Computed values

Compound, System, Functional, Remark, Result
amorphous SiO2 with 4.1 Si-CH3 per nm², "etch step (*O)3Si(CH3) + HCl(g) → (*O)3SiCl + CH4(g) (HCl replacing CH3), at the Si that starts bonded to O at 1.62, O at 1.64, O at 1.67 and C at 1.85 Å, whose 1.85 Å bond breaks, 1.45 nm² cell", r2SCAN+rVV10, this method missed its lab check on barriers; may include the release of crowding strain; one patch of a glass that a learned potential made; one site of one small amorphous model, ΔE‡ relative to the adsorbed reactants 1.89 eV; barrier height relative to the separated reactants 1.57 eV; reverse activation energy relative to the adsorbed products 2.83 eV
Si(100)-(2×1):H with one H on each dimer atom, "etch step (*Si)2SiF2 + H2O(g) → (*Si)SiF2(OH) + *SiH (H2O breaking the Si-Si back bond; once the site has reacted with 1 HF), 1.18 nm² slab cell", HSE06-D3(BJ)//r2SCAN+rVV10, r2SCAN+rVV10 missed its lab check on barriers, "intrinsic barrier from the adsorbed state 1.22 eV; TS energy relative to separated reactants 1.02 eV; reverse barrier 1.73 eV; effective barrier, defined as the largest rise from any state to a later state 1.22 eV"
"NH2/NH-terminated amorphous Si3N4 (4.3 NH2/nm², 4.3 NH/nm²)", "reaction N-H* + Zr(NMe2)4 → N-Zr(NMe2)3* + HNMe2 (Zr(NMe2)4 = tetrakis(dimethylamido)zirconium), in-plane cell area 1.16 nm²", HSE06-D3(BJ)//r2SCAN+rVV10, r2SCAN+rVV10 missed its lab check on barriers; crowded by its periodic images; its edge-sharing tetrahedra may be unusually reactive; one patch of a glass that a learned potential made; the slab has a lower form, transition-state energy relative to the adsorbed state 0.36 eV; TS energy relative to separated reactants -0.95 eV
Cl-covered Ge(111), "reaction SiH4(g) + Cl* → SiH3* + HCl(g) (exchange with a surface group; the two bonds swap partners) at a surface Ge atom, 1.25 nm² cell", HSE06-D3(BJ)//r2SCAN+rVV10 with a ωB97M-V cluster correction, not checked against measurements, forward reaction barrier from the adsorbed state 2.63 eV; transition state energy with respect to the isolated reactants 2.47 eV; reverse activation energy from the adsorbed products 2.53 eV; overall energy barrier including desorption (largest rise from any state to a later one) 2.63 eV
Si0.5Ge0.5(100)-(2×1):H (one H per dimer atom), "etch step (*Si)2(*SiH)Ge(OH) + H2O(g) + H2O(g) → (*Si)(*SiH)Ge(OH)2 + *SiH + H2O(g) (H2O breaking the Ge-Si back bond, with a second H2O as the proton's relay), at the germanium atom that originally has one 1.81 Å Ge-O bond and 2.40, 2.41 and 2.46 Å Ge-Si bonds, losing the 2.41 Å bond, 1.22 nm² per cell", rev-vdW-DF2//r2SCAN+rVV10, r2SCAN+rVV10 missed its lab check on barriers; one random arrangement of the alloy, ΔE‡ relative to the adsorbed reactants 1.94 eV; barrier height relative to the separated reactants 1.04 eV; reverse activation energy relative to the adsorbed products 1.17 eV